First-principles data

Calculations on C on O's site with added F near the interface of amorphous Al2O3 on amorphous InGaZnO4 (1.2 Å into the amorphous InGaZnO4 from interface 1) with HSE06 hybrid DFT (remark: one site in one model; the defect moves or rebonds away from this site; its depth differs with its charge) yield a maximum on-site spin moment from Hirshfeld partitioning, on C, charge state +2 of 0.36 Bohr magnetons.